Simulation summary

We ran r²SCAN on monoclinic HfO2 of space group P21/c doped with Al at a 3.12% cation-site fraction and F at a 1.56% anion-site fraction (stress-free, one quasi-random Hf31AlO63F cell) (remark: not checked against measurements) and found that its pseudocubic lattice parameter, shortest axis is 5.110 Å, its pseudocubic lattice parameter bpc, with apc ≤ bpc ≤ cpc is 5.160 Å and its longest cell edge in the pseudocubic setting is 5.305 Å.
We ran rev-vdW-DF2//r²SCAN+rVV10 on the reaction Ru(tmm)(CO)3 → Ru(tmm)(CO)2* + CO (Ru(tmm)(CO)3 = tricarbonyl(trimethylenemethane)ruthenium) at a full inhibitor layer of aniline (bound by aniline + OH* → C6H6N* + H2O; 3.8 per nm²), less one molecule per cell, on disordered RuO2 layer on Ru(0001), with 3.8 OH per nm² (a model of ruthenium's native oxide) (1.57 nm² cell) (remark: not checked against measurements; from a constrained structure, not a true saddle; its electronic state is in doubt; one patch of a glass that a learned potential made; the true top may be higher) and found that its transition-state level, with the zero of energy at the separated reactants is 0.97 eV, its surface reaction barrier starting from the adsorbed state is 1.76 eV and its change in transition-state energy on inhibition, inhibited minus uninhibited, most favourable site on each surface is 0.39 eV.